Calculated properties

- molybdenum (Im-3m, no. 229), Si_Mo–Cl_Mo defect pair, 108-site supercell: PBEsol on rescaled r²SCAN geometries (remark: not checked against measurements; may not be converged with the k-mesh; only an order of magnitude, with no vibrational entropy) log10 of the equilibrium pairing constant (the pairs' concentration over the product of the lone atoms', all per host atom, in dilute solution at 100 °C) 1.4, log10 of the equilibrium pairing constant (the pairs' concentration over the product of the lone atoms', all per host atom, in dilute solution at 400 °C) 1.1
- nickel monosilicide (Pnma, no. 62), Pt on one Ni site paired with N displaced from the center of a second, vacant Ni site, MnP type structure, 96-site supercell: RPBE on rescaled r²SCAN geometries (remark: not checked against measurements; may include binding to the vacancy beside N; only an order of magnitude, with no vibrational entropy) log10 of the equilibrium pairing constant (the pairs' concentration over the product of the lone atoms', all per host atom, in dilute solution at 100 °C) 4.5, log10 of the equilibrium pairing constant (the pairs' concentration over the product of the lone atoms', all per host atom, in dilute solution at 400 °C) 2.7
- copper (Fm-3m, no. 225), Co_Cu–F_Cu defect pair, 108-site supercell: DFT-r2SCAN (remark: not checked against measurements; a lower filling of the d orbitals may be missing; only an order of magnitude, with no vibrational entropy) log10 of the equilibrium pairing constant (the pairs' concentration over the product of the lone atoms', all per host atom, in dilute solution at 100 °C) 1.2, log10 of the equilibrium pairing constant (the pairs' concentration over the product of the lone atoms', all per host atom, in dilute solution at 400 °C) 0.9